Calculated properties

Pbcn W2C(010) on Pm-3m PrCd(111)
functional: r2SCAN+rVV10
W_sep: 3.42 J/m^2
shortest nearest-neighbor distance across the interface: 2.55 Å
interfacial contact potential: 1.87 eV

PuNI [P4/nmm]
functional: r2SCAN+rVV10
closest Pu–N contact distance: 2.26 Å
closest Pu–I contact distance: 3.38 Å